rearranged configuration of F- and NH-bearing amorphous Si3N4, recoil ejection of H from the surface, 1.16 nm² slab at 0 K, outermost H with 1 bond to substrate N, launched at 5.804 eV along the outward normal, single run by r2SCAN molecular dynamics (remark: a learned potential made the glass) → out-of-plane kinetic energy of the hydrogen atom at 1.71 fs 3.92 eV, out-of-plane kinetic energy of the hydrogen atom at 4 fs 1.41 eV, out-of-plane kinetic energy of the hydrogen atom at 9.06 fs 0.27 eV, out-of-plane kinetic energy of the hydrogen atom at 15.49 fs 0.29 eV, out-of-plane kinetic energy of the hydrogen atom at 22.61 fs 0.28 eV
α-cristobalite SiO2(101) with 4.9 Si-CH3 per nm², recoil ejection of H from the surface, 1.63 nm² slab at 0 K, outermost H with 1 bond to substrate C, launched at 5.198 eV along the outward normal, single run by r2SCAN molecular dynamics → out-of-plane kinetic energy of the hydrogen atom at 1.79 fs 3.74 eV, out-of-plane kinetic energy of the hydrogen atom at 4.1 fs 1.63 eV, out-of-plane kinetic energy of the hydrogen atom at 7.65 fs 0.48 eV, out-of-plane kinetic energy of the hydrogen atom at 16.76 fs 0.06 eV, out-of-plane kinetic energy of the hydrogen atom at 32.46 fs 0.06 eV
initially bare Ru(0001), then modified (added H: 1.3 per nm²), recoil ejection of H from the surface, kick along the outward normal to the H atom, which has 3 H-Ru bonds to the surface and is outermost, 0.76 nm² cell at 0 K, one trajectory after a recoil of 3.067 eV by r2SCAN molecular dynamics → out-of-plane kinetic energy of the hydrogen atom at 2.29 fs 2.52 eV, out-of-plane kinetic energy of the hydrogen atom at 5 fs 1.49 eV, out-of-plane kinetic energy of the hydrogen atom at 8.83 fs 0.62 eV, out-of-plane kinetic energy of the hydrogen atom at 13.66 fs 0.30 eV, out-of-plane kinetic energy of the hydrogen atom at 22.12 fs 0.14 eV
(111)-oriented Si slab with each top Si atom singly terminated by H, recoil ejection of H from the surface, 1.15 nm² slab at 0 K, outermost H with 1 bond to substrate Si, launched at 3.642 eV along the outward normal, single run by r2SCAN molecular dynamics → out-of-plane kinetic energy of the hydrogen atom at 2.16 fs 2.50 eV, out-of-plane kinetic energy of the hydrogen atom at 5.06 fs 1.10 eV, out-of-plane kinetic energy of the hydrogen atom at 9.53 fs 0.48 eV, out-of-plane kinetic energy of the hydrogen atom at 14.91 fs 0.25 eV